DFT results

AsInO₄ [P3₁21], constrained to the InPO₄ lattice; DFT-r2SCAN; ⟨d_NN⟩: 1.754 Å; average As-site bond length (4 nearest neighbors): 1.697 Å
PbCl2, sheet, on the lattice of PbBr2; DFT-PBE; ⟨d_NN⟩: 2.956 Å; out-of-plane distance between the outermost atoms: 2.858 Å; average Cl-site bond length (3 nearest neighbors): 2.956 Å
As₂Ga₃Sb [P3m1], +2.25% shear, axes [112̄0] and [11̄00]; DFT-PBEsol; ⟨d_NN⟩: 2.477 Å; d_min(Ga–first shell): 2.444 Å; maximum first-shell bond length around gallium: 2.642 Å
ordered GeTe₀.₅Se₀.₅ [Pmc2₁], [100] axis strained by -3.6%, remaining dimensions unchanged; rev-vdW-DF2; ⟨d_NN⟩: 2.622 Å; d_min(Te–first shell): 2.762 Å; maximum first-shell bond length around tellurium: 2.848 Å
Ga3Sc2AlPN5 [P3], +4.5% biaxial strain in the (11-20) plane, other dimensions held; DFT-PBEsol; ⟨d_NN⟩: 2.040 Å; d_min(P–first shell): 2.389 Å; maximum first-shell bond length around phosphorus: 2.795 Å
magnesium zinc oxide Mg₂ZnO₃ [P3̄m1], [0001] axis strained by +3%, remaining dimensions unchanged; DFT-PBE; ⟨d_NN⟩: 2.149 Å; d_min(Mg–first shell): 2.137 Å; maximum first-shell bond length around magnesium: 2.154 Å
Fe-Ru compound FeRu [P4/nmm], +3% biaxial strain parallel to (001), zero out-of-plane strain; DFT-PBEsol; ⟨d_NN⟩: 2.540 Å; d_min(Fe–first shell): 2.454 Å; maximum first-shell bond length around iron: 3.116 Å
ordered W₀.₅Mo₀.₅STe [P3m1], +1.5% biaxial strain parallel to (0001), zero out-of-plane strain; PBE+D3(BJ); ⟨d_NN⟩: 2.530 Å; d_min(Mo–first shell): 2.433 Å; maximum first-shell bond length around molybdenum: 2.714 Å
Tl2BiSbS4 [C2/m], +3% shear strain between [100] and [010]; DFT-PBEsol; ⟨d_NN⟩: 2.836 Å; d_min(S–first shell): 2.753 Å; maximum first-shell bond length around sulfur: 3.188 Å
Mo₂ReS₅Se, two-dimensional (2D) nanosheet, isotropic in-plane strain of +1.6%; DFT-PBE; ⟨d_NN⟩: 2.421 Å; out-of-plane distance between the outermost atoms: 3.211 Å; d_min(Se–first shell): 2.557 Å; maximum first-shell bond length around selenium: 2.559 Å
ordered Sn₀.₅Ge₀.₅S [Pmn2₁], constrained to the SnGeSe₂ lattice; rev-vdW-DF2; ⟨d_NN⟩: 2.542 Å; average S-site bond length (3 nearest neighbors): 2.601 Å
Al₅In₂P₂Sb₅ [Cm], constrained to the In₂Ga₅P₂Sb₅ lattice; DFT-PBEsol; ⟨d_NN⟩: 2.539 Å; average Al-site bond length (4 nearest neighbors): 2.575 Å
Fe-Co-Pt compound Fe₆CoPt [P4/mmm], [110] axis strained by -3%, remaining dimensions unchanged; DFT-PBE; ⟨d_NN⟩: 2.473 Å; d_min(Co–first shell): 2.450 Å; maximum first-shell bond length around cobalt: 2.450 Å
ordered Ga₀.₅Al₀.₅As [P3m1], constrained to the GaAlP₂ lattice; DFT-PBEsol; ⟨d_NN⟩: 2.361 Å; average As-site bond length (4 nearest neighbors): 2.363 Å
BClTe, two-dimensional (2D) nanosheet; DFT-PBE; ⟨d_NN⟩: 1.974 Å; out-of-plane distance between the outermost atoms: 4.872 Å; lattice parameter a: 3.646 Å; lattice constant b: 5.368 Å; average distance from the B site to its first coordination shell: 1.813 Å
Sc-Cu compound ScCu [Pm3̄m], constrained to the YCu lattice; DFT-PBEsol; ⟨d_NN⟩: 2.965 Å; average Sc-site bond length (8 nearest neighbors): 2.965 Å
As₂FeGaO₆ [R3], constrained to the Sb₂FeGaO₆ lattice; DFT-PBEsol; ⟨d_NN⟩: 1.856 Å; average As-site bond length (3 nearest neighbors): 1.843 Å
Mg3ZnO4 [C2/m], -3.6% biaxial strain in the (001) plane, other dimensions held; DFT-PBEsol; ⟨d_NN⟩: 2.039 Å; d_min(Zn–first shell): 2.071 Å; maximum first-shell bond length around zinc: 2.129 Å
barium fluoride BaF₂ [Fm3̄m], constrained to the SrF₂ lattice; DFT-PBE; ⟨d_NN⟩: 2.536 Å; average Ba-site bond length (8 nearest neighbors): 2.536 Å
Pd-Cu compound PdCu₃ [Pm3̄m], constrained to the AuCu₃ lattice; DFT-PBE; ⟨d_NN⟩: 2.684 Å; average Pd-site bond length (12 nearest neighbors): 2.684 Å
vanadium tin oxide VSnO₄ [Cmmm], +2.4% shear, axes [100] and [001]; DFT-PBEsol; ⟨d_NN⟩: 1.940 Å; d_min(Sn–first shell): 2.045 Å; maximum first-shell bond length around tin: 2.077 Å
BrSbSn [P3m1], constrained to the SnAsBr lattice; r²SCAN+D3(BJ); ⟨d_NN⟩: 2.888 Å; average Sb-site bond length (3 nearest neighbors): 2.806 Å
ordered CdS₀.₆Se₀.₄ [R3m], +3% biaxial strain parallel to (0001), zero out-of-plane strain; DFT-PBEsol; ⟨d_NN⟩: 2.590 Å; d_min(Cd–first shell): 2.559 Å; maximum first-shell bond length around cadmium: 2.675 Å
ordered Ga₀.₇₅Al₀.₂₅N [P3m1], [0001] axis strained by -2.25%, remaining dimensions unchanged; DFT-PBE; ⟨d_NN⟩: 1.928 Å; d_min(Ga–first shell): 1.945 Å; maximum first-shell bond length around gallium: 1.958 Å
ordered SnS₀.₂Te₀.₈ [I4/mmm], constrained to the Pb₅STe₄ lattice; DFT-PBE; ⟨d_NN⟩: 3.079 Å; average Sn-site bond length (6 nearest neighbors): 3.239 Å
B2 AlRh [Pm-3m], on the lattice of FeRh; DFT-PBE; ⟨d_NN⟩: 2.606 Å; average Al-site bond length (8 nearest neighbors): 2.606 Å
Bi₃SbTe₆, two-dimensional (2D) nanosheet, isotropic in-plane strain of +2.4%; DFT-PBEsol; ⟨d_NN⟩: 3.058 Å; out-of-plane distance between the outermost atoms: 7.290 Å; d_min(Sb–first shell): 2.957 Å; maximum first-shell bond length around antimony: 3.211 Å
MoReSe4 [P-6m2], on the lattice of MoReS4; rev-vdW-DF2; ⟨d_NN⟩: 2.510 Å; average Se-site bond length (3 nearest neighbors): 2.510 Å
ordered In₀.₅Al₀.₅N [P3m1], [0001] axis strained by +1.5%, remaining dimensions unchanged; DFT-PBEsol; ⟨d_NN⟩: 1.965 Å; d_min(In–first shell): 2.106 Å; maximum first-shell bond length around indium: 2.197 Å
ordered WS₀.₅SeTe₀.₅ [Cm], +1.2% shear, axes [001] and [010]; r²SCAN+D3(BJ); ⟨d_NN⟩: 2.498 Å; d_min(S–first shell): 2.409 Å; maximum first-shell bond length around sulfur: 2.426 Å
SnGe [Imm2], +2% biaxial strain in the (010) plane, other dimensions held; DFT-r2SCAN; ⟨d_NN⟩: 2.656 Å; d_min(Ge–first shell): 2.572 Å; maximum first-shell bond length around germanium: 2.694 Å
MoS₂Se₂Ta [P6̄m2], [11̄00] axis strained by +3%, remaining dimensions unchanged; PBE+D3(BJ); ⟨d_NN⟩: 2.501 Å; d_min(Mo–first shell): 2.533 Å; maximum first-shell bond length around molybdenum: 2.552 Å